Computed values

Calculations on RuIrGaAl [F4̄3m] with DFT (r2SCAN) yield a unscreened plasma energy of free electrons of 6.62 eV, a lowest plasmon of 19.98 eV, a sunlight absorbed by an opaque piece of 43 %, a daylight through a 10 nm film of 41 % and a mean interband ε2 from 800 to 2500 nm of 6.2.

Calculations on Cs₃AlTi₂O₇ [C2/c] with DFT (r2SCAN) yield an electron density of states mass of 9.9 m_e, an effective density of conduction states at 300 K of 7.8e+20 per cm³, a distance to the next conduction band of 0.00 eV, a hole mass of 11 m_e, a hole density of states mass of 14 m_e and an effective density of valence states at 300 K of 1.4e+21 per cm³.

With r2SCAN+rVV10, we obtain for Ca3As4 [Fdd2] a gap slope with pressure of -36.7 meV/GPa, a computed gap slope with log volume of 1.79 eV, a computed least direct gap slope with log volume of 1.77 eV and a hydrostatic bulk modulus of 48.9 GPa.

With r2SCAN+U shifted to the HSE06 gap, we obtain for cubic Fe₃B₇O₁₃I an onset of direct absorption at 10 per μm of 4.99 eV, a direct absorption at 589 nm of 0.00 per μm and an efficiency of an ideal solar cell 0.5 μm thick by direct absorption of 0.0 %.